First-principles data

Calculations on a Si dangling bond (backed by three N) near the interface of Si3N4 on the polar faces of GaN (1.0 Å into the amorphous Si3N4 from interface 2, the N face, (000-1), of GaN against Si3N4) with TASK (remark: one site in one model; the same calculation in HSE06 missed its lab check) yield an effective correlation energy U_eff at charge state 0 of 0.44 eV.

Calculations on SiH3Cl* → SiH2Cl* + H* on Si-terminated CoSi2(111) with 16.1 Si/nm² preadsorbed (cell cross-section 1.12 nm^2) with RPBE//rev-vdW-DF2 (remark: DFT didn't follow the whole path; the reactant is unbound in this method, so this means little) yield a forward barrier Ea,fwd, referenced to the adsorbed reactant of 0.70 eV.